DFT (r2SCAN) gives H interstitial at the asymmetric Σ75 (3 -4 0)/(2 -11 10) grain boundary in fcc Cu (misorientation 52.2°) (site ranked 2 of 151 from the most stable by a learned potential, 1.04 solute atoms per nm²) a minimum H–Cu separation of 1.75 Å, a net atomic charge of the H solute from Bader analysis of -0.29 e and a Voronoi atomic volume at the hydrogen solute of 7.6 Å3.